DFT results

Within r2SCAN+U, ScNiF6 in R-3, #148 is found to have a mean Bader basin volume (Ni) of 7.0 Å³, a mean Bader basin volume (Sc) of 8.2 Å³ and a mean Bader basin volume (F) of 14.7 Å³.